Calculations on the band of the antisymmetric Mo-C stretch of C bonded to Mo and O (3 modes per cell) at the reacting site after the step Mo(CO)6 → Mo(CO)5* + CO on β-Si$_{3}$N$_{4}$(0001) with NH$_{2}$ and NH coverages of 6.0 and 6.0 nm⁻² (1.5 nm² cell) with r2SCAN+rVV10 (remark: the product may have lower forms) yield a d$_{avg}$ of the bonds involved in the stretching mode of 2.041 Å and a longitudinal Cartesian force constant between the bonded atoms of 4.3 eV/Å².
With DFT-PBEsol, we obtain for the band of the O-H stretch of weakly hydrogen-bonded OH bonded to Si (the higher in wavenumber of 2 such; one mode per cell) at the reacting site after the step Zn-O-H* + HfCl4 → Zn-O-HfCl3* + HCl (earlier: ZnMe2 binds at O-H and loses Me as CH4, then H2O replaces the grafted group's Me with OH, releasing CH4) on α-cristobalite SiO2(101) with 4.9 single silanols per nm² (1.6 nm² cell) (remark: the product may have lower forms) a d$_{avg}$ of the bonds involved in the stretching mode of 0.976 Å.
Calculations on the band of the Ta-N stretch of N bonded to two C and Ta (2 modes per cell) at the reacting site after the step Ta(NMe2)5 → Ta(NMe2)4* + NMe2* on clean (0001) surface of ruthenium (1.0 nm² cell) with rev-vdW-DF2 (remark: the product may have lower forms) yield a d$_{avg}$ of the bonds involved in the stretching mode of 2.091 Å.
Calculations on the band of the O-H stretch of weakly hydrogen-bonded OH bonded to two Al (2 modes per cell) at the reacting site after the step O-H* + HfCl4 → O-HfCl3* + HCl on hydroxylated α-Al$_{2}$O$_{3}$(0001) surface with 15.3 bridging OH groups per nm² (1.4 nm² cell) with r2SCAN+rVV10 (remark: the product may have lower forms) yield a d$_{avg}$ of the bonds involved in the stretching mode of 0.964 Å, a longitudinal Cartesian force constant between the bonded atoms of 47.7 eV/Å² and a d$_{HB}$(H···Cl) of 2.33 Å.